Calculated properties

CSe2 in P42/mnm (at 0.5 GPa) was studied in r2SCAN+D3(BJ), where its shear modulus (VRH average) equals 2.90 GPa, its aggregate Young's modulus Y (VRH) equals 7.83 GPa, its stiffness matrix element C11 equals 9.44 GPa, its stiffness matrix element C12 equals 7.82 GPa and its stiffness matrix element C13 equals 8.03 GPa.
Hf2WC2N in Imm2 was studied in PET-MAD-S 1.6 (machine-learned potential), where its shear modulus (VRH average) equals 135.5 GPa, its aggregate Young's modulus Y (VRH) equals 346.0 GPa, its Poisson's ratio from the Hill-averaged bulk and shear moduli equals 0.277, its speed of sound (longitudinal, polycrystalline) equals 5.619 km/s, its vt (polycrystal) equals 3.121 km/s and its Debye temperature from elastic wave velocities equals 458.2 K.